Calculated properties

Rb7LiC48Cl8 (Pm) / r²SCAN+rVV10 / K0 83 GPa
HgIBr (P212121) / r²SCAN+rVV10 / K0 11 GPa
Ni2SnSb (#187) / r2SCAN / K0 128 GPa
CaNiGe (#62), NM calculation / r2SCAN / K0 82 GPa
C15 ZrCo2 (Fd-3m), no spin / PBE / K0 189 GPa; vs observed: ZrCo2 (Fd-3m): bulk modulus = 153 GPa
Cs3Zn4Sb5O18 (P-62c) / r²SCAN+rVV10 / K0 58 GPa
RbTlTe (#157) / r²SCAN+rVV10 / K0 20 GPa
VMoBC (#63) / PBE / K0 287 GPa
RbScSnO4 (#31) / r²SCAN+rVV10 / K0 75 GPa
ZrCuB (#47) / r2SCAN / K0 174 GPa
La8(CN2)11I2 (C2/m) / r²SCAN+rVV10 / K0 84 GPa
ScNiC2 (#129) / r2SCAN / K0 197 GPa
ScW2Re3B4 (#47) / r2SCAN / K0 318 GPa
Mg2RuB2 (#71) / r2SCAN / K0 155 GPa
Sr2MgH6 (#164), NM calculation / r2SCAN / K0 47 GPa
BeAlReO6 (#4) / r²SCAN+rVV10 / K0 37 GPa